DFT results

Within LDA, a (100) film of Sc2Al3Ge2 (about 10 Å thick (on the ordered crystal's own axes), with Mg for the outermost Al) is found to have a density of states within about 0.2 eV of the Fermi energy of 0.404 states/eV per atom.

Within PBEsol, GaAlAg<sub>4</sub>Y<sub>6</sub> (C2/m) is found to have a calculated electronic band gap of 0.00 eV.

A neutral vacancy on the As sublattice (site 1 of 2) in In<sub>6</sub>P<sub>2</sub>As<sub>3</sub>Sb (P2/m) (relative to the pure elements, supercell of 24 atoms) was studied in LDA (remark: doubtful: it includes the strain energy of another functional's geometry), where its E<sub>form</sub> equals 0.76 eV.

Within HSE12, a (11-20)-oriented surface of MnAgSe<sub>2</sub> (P-3m1) (7.5 Å slab) is found to have a net spin moment of 1.00 μ_B/atom.